First-principles data

1. second transition state in the aqueous cleavage of the Zn-O bond of Zn(OH)(H2O)2-OZn(OH)(H2O)2 (a cluster model of an oxide of In, Ga, Zn or Sn, such as IGZO or ITO) by HF2⁻ with NH4⁺, 3 further explicit waters, etchant at 1 mol/L, its parts already together, a path on which the metal first binds the new group; at this point: Zn-O breaks: B3LYP-D4/C-PCM Zn-O distance (bond to the leaving group) 2.590 Å, magnitude of the imaginary frequency 117 cm-1
2. third transition state in the aqueous cleavage of the Zn-O bond of Zn(OH)(H2O)2-OGa(OH)2(H2O) (a cluster model of an oxide of In, Ga, Zn or Sn, such as IGZO or ITO) by HF2⁻, 3 further explicit waters, etchant at 1 mol/L, a path on which the metal first binds the new group; at this point: Zn-O breaks: B3LYP-D4/C-PCM Zn-O distance (bond to the leaving group) 2.640 Å, magnitude of the imaginary frequency 96 cm-1
3. gaseous Zn(dmamp)2, dmamp: 1-dimethylamino-2-methyl-2-propoxo: PBE0-D3(BJ) Zn-O distance (centre to ligand) 1.862 Å, Zn-N distance (centre to ligand) 2.185 Å, intrinsic atomic orbital charge on the central Zn 1.44 e, Bader charge on the central Zn 1.23 e
4. the second transition state in the aqueous cleavage of the Zn-O bond of Zn(OH)(H2O)2-OGa(OH)2(H2O) (a cluster model of an oxide of In, Ga, Zn or Sn, such as IGZO or ITO) by HF2⁻, 3 further explicit waters, etchant at 1 mol/L, a path on which the metal first binds the new group; at this point: Zn-F forms: B3LYP-D4/C-PCM Zn-O distance (bond to the leaving group) 1.971 Å, magnitude of the imaginary frequency 78 cm-1, Zn-F distance (forming bond) 2.881 Å, angle between the forming bond and the bond to the leaving group 80 degrees
5. second intermediate in the aqueous cleavage of the Zn-O bond of Zn(OH)(H2O)2-OSn(OH)3 (a cluster model of an oxide of In, Ga, Zn or Sn, such as IGZO or ITO) by HF with H3O⁺, 3 further explicit waters, etchant at 1 mol/L, its parts already together, a path on which the metal first binds the new group; at this point: with the bond whole and a new group other than water on the metal: B3LYP-D4/C-PCM Zn-O distance (bond to the leaving group) 2.320 Å, Zn-F distance (new bond) 1.935 Å, angle between the new bond and the bond to the leaving group 88 degrees
6. intermediate in the aqueous cleavage of the Zn-O bond of Zn(OH)(H2O)2-OSn(OH)3 (a cluster model of an oxide of In, Ga, Zn or Sn, such as IGZO or ITO) by H2O2 (keeping its O-O bond), 3 further explicit waters, etchant at 1 mol/L, a path on which the metal first binds the new group; at this point: with the bond whole and a new group other than water on the metal: B3LYP-D4/C-PCM Zn-O distance (bond to the leaving group) 1.996 Å
7. first transition state in the aqueous cleavage of the Zn-O bond of Zn(OH)(H2O)2-OZn(OH)(H2O)2 (a cluster model of an oxide of In, Ga, Zn or Sn, such as IGZO or ITO) by H2SO4, 3 further explicit waters, etchant at 1 mol/L, its parts already together, a path on which the metal first binds the new group; at this point: Zn-O forms: B3LYP-D4/C-PCM Zn-O distance (bond to the leaving group) 1.944 Å, magnitude of the imaginary frequency 57 cm-1, Zn-O distance (forming bond) 3.061 Å, angle between the forming bond and the bond to the leaving group 82 degrees
8. second transition state in the aqueous cleavage of the Zn-O bond of Zn(OH)(H2O)2-OIn(OH)2(H2O) (a cluster model of an oxide of In, Ga, Zn or Sn, such as IGZO or ITO) by HF, 3 further explicit waters, etchant at 1 mol/L, a path on which the metal first binds the new group; at this point: Zn-O breaks: B3LYP-D4/C-PCM Zn-O distance (bond to the leaving group) 3.019 Å, magnitude of the imaginary frequency 78 cm-1
9. the second transition state in the aqueous cleavage of the Zn-O bond of Zn(OH)(H2O)2-OZn(OH)(H2O)2 (a cluster model of an oxide of In, Ga, Zn or Sn, such as IGZO or ITO) by H2SO4, 3 further explicit waters, etchant at 1 mol/L, its parts already together, a path on which the metal first binds the new group; at this point: Zn-O breaks and H transfer: B3LYP-D4/C-PCM Zn-O distance (bond to the leaving group) 2.682 Å, magnitude of the imaginary frequency 98 cm-1
10. gaseous Zn(OiPr), name: isopropoxozinc: ωB97X-D3(BJ) Zn-O distance 1.828 Å
11. first transition state in the aqueous cleavage of the Zn-O bond of Zn(OH)(H2O)2-OZn(OH)(H2O)2 (a cluster model of an oxide of In, Ga, Zn or Sn, such as IGZO or ITO) by HF2⁻ with NH4⁺, 3 further explicit waters, etchant at 1 mol/L, its parts already together, a path on which the metal first binds the new group; at this point: Zn-F forms: B3LYP-D4/C-PCM Zn-O distance (bond to the leaving group) 1.979 Å, magnitude of the imaginary frequency 105 cm-1, Zn-F distance (forming bond) 2.440 Å, angle between the forming bond and the bond to the leaving group 90 degrees
12. the intermediate in the aqueous cleavage of the Zn-O bond of Zn(OH)(H2O)2-OIn(OH)2(H2O) (a cluster model of an oxide of In, Ga, Zn or Sn, such as IGZO or ITO) by H3PO4, 3 further explicit waters, etchant at 1 mol/L, a path on which the metal first binds the new group; at this point: with the bond whole and a new group other than water on the metal: B3LYP-D4/C-PCM Zn-O distance (bond to the leaving group) 1.963 Å